Calculated properties

Calculations on Ce2RhIn8 [P4/mmm] with r²SCAN yield a rms displacement along one axis at 0 K (Ce) of 0.034 Å, a rms displacement along one axis at 0 K (Rh) of 0.037 Å and a rms displacement along one axis at 0 K (In) of 0.041 Å.
With r²SCAN, we obtain for YCuSnSe3 [P21/m] a rms displacement along one axis at 0 K (Y) of 0.043 Å, a rms displacement along one axis at 0 K (Cu) of 0.057 Å, a rms displacement along one axis at 0 K (Sn) of 0.048 Å and a rms displacement along one axis at 0 K (Se) of 0.045 Å.
With r²SCAN, we obtain for KCaVO4 [Cmcm] a rms displacement along one axis at 0 K (K) of 0.058 Å, a rms displacement along one axis at 0 K (Ca) of 0.050 Å, a rms displacement along one axis at 0 K (V) of 0.039 Å and a rms displacement along one axis at 0 K (O) of 0.065 Å.
Calculations on AgNiF6 [P21/c] with r2SCAN+U yield a rms displacement along one axis at 0 K (Ag) of 0.034 Å, a rms displacement along one axis at 0 K (Ni) of 0.038 Å and a rms displacement along one axis at 0 K (F) of 0.064 Å.
With r²SCAN, we obtain for Hg3OCl4 [P213] a rms displacement along one axis at 0 K (Hg) of 0.043 Å, a rms displacement along one axis at 0 K (O) of 0.067 Å and a rms displacement along one axis at 0 K (Cl) of 0.069 Å.
Calculations on La2MnTiO6 [P21/c] with r2SCAN+U yield a rms displacement along one axis at 0 K (La) of 0.034 Å, a rms displacement along one axis at 0 K (Mn) of 0.041 Å, a rms displacement along one axis at 0 K (Ti) of 0.038 Å and a rms displacement along one axis at 0 K (O) of 0.059 Å.
With r²SCAN, we obtain for Ti2Ni2AlSb [I-42d] a rms displacement along one axis at 0 K (Ti) of 0.041 Å, a rms displacement along one axis at 0 K (Ni) of 0.039 Å, a rms displacement along one axis at 0 K (Al) of 0.048 Å and a rms displacement along one axis at 0 K (Sb) of 0.032 Å.
Calculations on Sr3SiO5 [P4/ncc] with r²SCAN yield a rms displacement along one axis at 0 K (Sr) of 0.041 Å, a rms displacement along one axis at 0 K (Si) of 0.041 Å and a rms displacement along one axis at 0 K (O) of 0.063 Å.
Calculations on PrZn2 [Imma] with r²SCAN yield a rms displacement along one axis at 0 K (Pr) of 0.040 Å and a rms displacement along one axis at 0 K (Zn) of 0.049 Å.
Calculations on delafossite YCuO2 [R-3m] with r²SCAN yield a rms displacement along one axis at 0 K (Y) of 0.038 Å, a rms displacement along one axis at 0 K (Cu) of 0.051 Å and a rms displacement along one axis at 0 K (O) of 0.055 Å.
Calculations on Rb2CrF5 [Pnma] with r2SCAN+U yield a rms displacement along one axis at 0 K (Rb) of 0.050 Å, a rms displacement along one axis at 0 K (Cr) of 0.041 Å and a rms displacement along one axis at 0 K (F) of 0.068 Å.
Calculations on TiCuGe [Pnma] with r²SCAN yield a rms displacement along one axis at 0 K (Ti) of 0.043 Å, a rms displacement along one axis at 0 K (Cu) of 0.043 Å and a rms displacement along one axis at 0 K (Ge) of 0.038 Å.
Calculations on KAg2IrCl6 [R-3] with r2SCAN+rVV10 yield a rms displacement along one axis at 0 K (K) of 0.069 Å, a rms displacement along one axis at 0 K (Ag) of 0.058 Å, a rms displacement along one axis at 0 K (Ir) of 0.036 Å and a rms displacement along one axis at 0 K (Cl) of 0.062 Å.
Calculations on Gd6WO12 [R-3] with r²SCAN yield a rms displacement along one axis at 0 K (Gd) of 0.031 Å, a rms displacement along one axis at 0 K (W) of 0.027 Å and a rms displacement along one axis at 0 K (O) of 0.056 Å.
With r²SCAN, we obtain for Ba3YIrO6 [R-3c] a rms displacement along one axis at 0 K (Ba) of 0.035 Å, a rms displacement along one axis at 0 K (Y) of 0.034 Å, a rms displacement along one axis at 0 K (Ir) of 0.027 Å and a rms displacement along one axis at 0 K (O) of 0.058 Å.
Calculations on K2Bi8Se13 [C2/m] with r2SCAN+rVV10 yield a rms displacement along one axis at 0 K (K) of 0.067 Å, a rms displacement along one axis at 0 K (Bi) of 0.038 Å and a rms displacement along one axis at 0 K (Se) of 0.046 Å.
Calculations on ZnSO4·H2O [C2/c] with r²SCAN yield a rms displacement along one axis at 0 K (Zn) of 0.045 Å, a rms displacement along one axis at 0 K (H) of 0.133 Å, a rms displacement along one axis at 0 K (S) of 0.042 Å and a rms displacement along one axis at 0 K (O) of 0.063 Å.
Calculations on cubic BaCl2 [Fm-3m] with r2SCAN+rVV10 yield a rms displacement along one axis at 0 K (Ba) of 0.042 Å and a rms displacement along one axis at 0 K (Cl) of 0.061 Å.
Calculations on kröhnkite-type Na2Mn(SO4)2·2H2O with r2SCAN+U yield a rms displacement along one axis at 0 K (Na) of 0.078 Å, a rms displacement along one axis at 0 K (Mn) of 0.049 Å, a rms displacement along one axis at 0 K (H) of 0.133 Å, a rms displacement along one axis at 0 K (S) of 0.045 Å and a rms displacement along one axis at 0 K (O) of 0.066 Å.
With r2SCAN+rVV10, we obtain for CsRbWS4 [P21/m] a rms displacement along one axis at 0 K (Cs) of 0.052 Å, a rms displacement along one axis at 0 K (Rb) of 0.056 Å, a rms displacement along one axis at 0 K (W) of 0.038 Å and a rms displacement along one axis at 0 K (S) of 0.065 Å.
With r2SCAN+rVV10, we obtain for orthorhombic SiP2 [Pnma] a rms displacement along one axis at 0 K (Si) of 0.050 Å and a rms displacement along one axis at 0 K (P) of 0.052 Å.
With r2SCAN+rVV10, we obtain for Ba2TeF2 [I4/mmm] a rms displacement along one axis at 0 K (Ba) of 0.039 Å, a rms displacement along one axis at 0 K (Te) of 0.042 Å and a rms displacement along one axis at 0 K (F) of 0.066 Å.
Calculations on Ca6N2Se3 [R-3c] with r²SCAN yield a rms displacement along one axis at 0 K (Ca) of 0.052 Å, a rms displacement along one axis at 0 K (N) of 0.059 Å and a rms displacement along one axis at 0 K (Se) of 0.044 Å.
With r2SCAN+rVV10, we obtain for Sr2ZnSbP [Cmc21] a rms displacement along one axis at 0 K (Sr) of 0.045 Å, a rms displacement along one axis at 0 K (Zn) of 0.049 Å, a rms displacement along one axis at 0 K (Sb) of 0.040 Å and a rms displacement along one axis at 0 K (P) of 0.053 Å.
With r²SCAN, we obtain for β-Mg2V2O7 a rms displacement along one axis at 0 K (Mg) of 0.053 Å, a rms displacement along one axis at 0 K (V) of 0.039 Å and a rms displacement along one axis at 0 K (O) of 0.061 Å.
With r²SCAN, we obtain for chalcopyrite GaAs0.5P0.5 a rms displacement along one axis at 0 K (Ga) of 0.042 Å, a rms displacement along one axis at 0 K (As) of 0.039 Å and a rms displacement along one axis at 0 K (P) of 0.047 Å.
With r²SCAN, we obtain for Y2CSe [R-3m] a rms displacement along one axis at 0 K (Y) of 0.037 Å, a rms displacement along one axis at 0 K (C) of 0.063 Å and a rms displacement along one axis at 0 K (Se) of 0.039 Å.
Calculations on CaSbF5 [P21/c] with r²SCAN yield a rms displacement along one axis at 0 K (Ca) of 0.054 Å, a rms displacement along one axis at 0 K (Sb) of 0.038 Å and a rms displacement along one axis at 0 K (F) of 0.070 Å.
With r²SCAN, we obtain for Co3Ni4 [I4/mmm] a rms displacement along one axis at 0 K (Co) of 0.039 Å and a rms displacement along one axis at 0 K (Ni) of 0.038 Å.
Calculations on Sr3LaNb3O12 [R3] with r²SCAN yield a rms displacement along one axis at 0 K (Sr) of 0.042 Å, a rms displacement along one axis at 0 K (La) of 0.035 Å, a rms displacement along one axis at 0 K (Nb) of 0.032 Å and a rms displacement along one axis at 0 K (O) of 0.061 Å.
With r2SCAN+rVV10, we obtain for Cs2UO2Br4 [P21/c] a rms displacement along one axis at 0 K (Cs) of 0.052 Å, a rms displacement along one axis at 0 K (U) of 0.037 Å, a rms displacement along one axis at 0 K (O) of 0.072 Å and a rms displacement along one axis at 0 K (Br) of 0.058 Å.
With r²SCAN, we obtain for BaSr3Ge2 [Pmc21] a rms displacement along one axis at 0 K (Ba) of 0.046 Å, a rms displacement along one axis at 0 K (Sr) of 0.049 Å and a rms displacement along one axis at 0 K (Ge) of 0.050 Å.